Computed values

At the r2SCAN meta-GGA level, an O atom (bonded to 2 In and 1 Zn; 3.10 Å from the defect) at an O vacancy holding two H (charge 0; as two H on metals; the missing O was bonded to 3 In and 1 Ga; nearest metals Ga at 1.9 Å, In at 2.3 Å, In at 2.4 Å, In at 2.8 Å and In at 3.6 Å) in a-InGaZnO4 (low density, 5.53 g/cc) (remark: such values missed their lab check; a learned potential made the glass; includes a lasting rearrangement of the glass) shows a C_Q(¹⁷O) of 4.11 MHz and an asymmetry ηQ of the quadrupole coupling tensor of 0.25.